- adsorbed MoOBr2 on Mo(110): detailed balance with unit sticking on RPBE//rev-vdW-DF2 (remark: the same calculation in rev-vdW-DF2 missed its lab check on binding energies; some starts fell apart, so it may be short-lived) log10(k_des/s⁻¹) at 200 °C -16.1, log10(k_des/s⁻¹) at 300 °C -10.1, log10(k_des/s⁻¹) at 400 °C -6.0